Ga$_{2}$InTe$_{4}$ (No. 121) by r2SCAN+rVV10 → mean atoms-in-molecules (AIM) basin volume for In 24.6 Å³, mean atoms-in-molecules (AIM) basin volume for Ga 19.9 Å³, mean atoms-in-molecules (AIM) basin volume for Te 41.2 Å³
zincblende TeZn by HSE06 → computed bandgap 2.3 eV [experiment: band gap 2.25 eV (sphalerite, at Γ)]
RhZnZr$_{2}$ (No. 123) by r2SCAN → volume-normalised absorption cross-section of a small spherical particle in water over 400–700 nm 17 μm²/μm³, volume-normalised absorption cross-section of a small spherical particle in water over 700–1350 nm 5.1 μm²/μm³
F$_{8}$ORe$_{2}$ (No. 12) by r2SCAN+rVV10 → conduction-band effective mass 16.00 m_0
Mg$_{3}$O$_{6}$W (No. 14) by r2SCAN → mean atoms-in-molecules (AIM) basin volume for Mg 4.8 Å³, mean atoms-in-molecules (AIM) basin volume for W 8.4 Å³, mean atoms-in-molecules (AIM) basin volume for O 13.2 Å³
BeP2O6 (C2221) by r2SCAN → EFG tensor eigenvalue V$_{zz}$ for Be 0.064 ×10²¹ V/m², asymmetry parameter of the electric field gradient at Be 0.28, magnitude of the Be quadrupole coupling constant 0.082 MHz, max. NQR freq. (Be) 0.042 MHz
La3AuGeS7 (P63) by r2SCAN → m$_{e}$* in the ab plane 1.4 m_0, effective mass of electrons along the crystallographic c axis 0.83 m_0
F$_{6}$FeIn$_{2}$Na (No. 225) by r2SCAN+U → Curie-Weiss temperature θ$_{CW}$ -5.6 K